[r2SCAN+U] W₂VCrO₈ (#65): highest magnetic moment on any atom = 2.47 Bohr magnetons, saturation magnetic polarisation Js = 0.629 T, min(E_non-FM) − EFM = 6 meV per magnetic atom
[r2SCAN meta-GGA] Rh2MnAl (Fm-3m): highest magnetic moment on any atom = 3.88 Bohr magnetons, saturation magnetic polarisation Js = 0.00 T, Fermi-level spin polarization magnitude = 0.00 %, min(E_non-FM) − EFM = -20 meV per magnetic atom
[r2SCAN+rVV10] 1T-vanadium(IV) selenide (#164) (remark: the magnetic order is undecided): highest magnetic moment on any atom = 1.23 Bohr magnetons, saturation magnetic polarisation Js = 0.20 T, Fermi-level spin polarization magnitude = 83 %, min(E_non-FM) − EFM = 3 meV per magnetic atom
[r2SCAN meta-GGA] Th6Mn23-type Co₂₃Hf₆: highest magnetic moment on any atom = 2.15 Bohr magnetons, saturation magnetic polarisation Js = 1.05 T, Fermi-level spin polarization magnitude = 29 %, min(E_non-FM) − EFM = 53 meV per magnetic atom; vs experimental value: saturation moment per atom = 0.523 μB (Th6Mn23 type)
[r2SCAN meta-GGA] Co₃Ta (#166): highest magnetic moment on any atom = 0.99 Bohr magnetons, saturation magnetic polarisation Js = 0.46 T, Fermi-level spin polarization magnitude = 91 %, min(E_non-FM) − EFM = 14 meV per magnetic atom
[r2SCAN+U] V₆CdCu₉K₂O₂₆ (#6) (remark: the magnetic order is undecided): highest magnetic moment on any atom = 0.73 Bohr magnetons, saturation magnetic polarisation Js = 0.02 T, min(E_non-FM) − EFM = -8 meV per magnetic atom
[r2SCAN+U+rVV10] copper(II) hexafluorotitanate (#2): highest magnetic moment on any atom = 0.83 Bohr magnetons, saturation magnetic polarisation Js = 0.00 T, min(E_non-FM) − EFM = -1 meV per magnetic atom
[r2SCAN meta-GGA] SnMn₃Ge₂ (#191): highest magnetic moment on any atom = 3.24 Bohr magnetons, saturation magnetic polarisation Js = 0.00 T, Fermi-level spin polarization magnitude = 0.00 %, min(E_non-FM) − EFM = -17 meV per magnetic atom